DFT results

DFT (r2SCAN) run on Ga10Si2O19 (Cmc21), (010) surface finished: E_surf = 1.19 J/m^2
r²SCAN+rVV10 run on Ba₂NI (R3̄m) finished: total magnetic moment per atom = 0.00 μB/atom
r²SCAN+rVV10 run on AgAlS₂ (001) (P4̄m2) (remark: may be polar) finished: E_surf = 1.40 J/m^2
the study of adsorption in BEEF-vdW (on RPBE's structures) run on LaNi₄Ga (010) (Cmmm), slab: large finished: BEEF-vdW ensemble spread of the H* binding energy = 0.08 eV, BEEF-vdW ensemble spread of the N* binding energy = 0.22 eV, Bayesian error estimate (BEEF-vdW) for the difference in hydrogen and nitrogen adsorption energies = 0.19 eV